At the PBEsol level, intergranular phosphorus diffusion along the Σ3(111)[1-10] symmetrical tilt boundary in fcc copper (remark: the same calculation in r2SCAN missed its lab check) shows a diffusion barrier of the P_CuV_Cu pair along [1-10] of 0.60 eV, a diffusion barrier of the P_CuV_Cu pair along [11-2] of 0.60 eV, a P interstitial(cy) migration barrier along [1-10] of 0.33 eV and a P interstitial(cy) migration barrier along [11-2] of 0.33 eV.